First-principles data

ordered Mg0.4Cd0.6Se (I-4m2, tetragonal), Cd on the Se site, site 2c at 0 0.5 0.25 | r2SCAN+rVV10 with HSE06 band edges | zero phonon line (hole capture at charge +1): 1.43 eV | relaxation energy (hole capture at charge +1): 0.41 eV | mean phonon energy (hole capture at charge +1): 16 meV | lower bound on the Huang Rhys factor (hole capture at charge +1): 25.3 | classical barrier to nonradiative capture (hole capture at charge +1): 0.63 eV | emission peak if radiative (hole capture at charge +1): 1.02 eV
kyawthuite (BiSbO4) (C2/c), Sb vacancy | r2SCAN with HSE06 band edges | zero phonon line (electron capture at charge -2): 2.21 eV | relaxation energy (electron capture at charge -2): 0.75 eV | mean phonon energy (electron capture at charge -2): 80 meV | lower bound on the Huang Rhys factor (electron capture at charge -2): 9.3 | classical barrier to nonradiative capture (electron capture at charge -2): 0.71 eV | emission peak if radiative (electron capture at charge -2): 1.46 eV
ZnAl10O16 (R3m), Mg on Al's site, site 3a at 0 0 0.62 | r2SCAN with HSE06 band edges (remark: further charges may be stable) | zero phonon line (electron capture at charge 0): 5.11 eV | relaxation energy (electron capture at charge 0): 1.33 eV | mean phonon energy (electron capture at charge 0): 77 meV | lower bound on the Huang Rhys factor (electron capture at charge 0): 17.4 | classical barrier to nonradiative capture (electron capture at charge 0): 2.68 eV | emission peak if radiative (electron capture at charge 0): 3.78 eV
calcium magnesium selenide CaMgSe2 (R-3m, rhombohedral), substitutional Pr impurity at the Ca site | r2SCAN with HSE06 band edges (remark: further charges may be stable) | zero phonon line (hole capture at charge 0): 2.77 eV | relaxation energy (hole capture at charge 0): 0.35 eV | mean phonon energy (hole capture at charge 0): 27 meV | lower bound on the Huang Rhys factor (hole capture at charge 0): 12.9 | classical barrier to nonradiative capture (hole capture at charge 0): 4.16 eV | emission peak if radiative (hole capture at charge 0): 2.41 eV